Computed values

According to r2SCAN, B4CeFe4 (P42/n) has a maximum on-site magnetic moment of 1.50 μB, a μ_0M of 0.00 T, a magnitude of the spin polarization at the Fermi level of 0.0 % and an energy of the lowest non-ferromagnetic order relative to the ferromagnetic state of -30 meV per magnetic atom.

At the r2SCAN level, uranium trioxide (UO3) (Cmmm) shows a B_0 of 89 GPa.

According to PBE, lutetium chloride (LuCl3) (R-3) has a heat of formation of -2.29 eV atom⁻¹. Measurements on LuCl3 (C2/m) find a formation enthalpy of -234.5 kcal/mol (298 K, critical evaluation of experiments).

According to r2SCAN, Ca2InPt (Fm-3m) has a mass density of 6.77 g/cm^3, an E_hull (compound itself excluded from the hull) of 166 meV per atom, an E_coh of 3.71 eV atom⁻¹ and a DOS at E_F of 0.52 per eV per atom.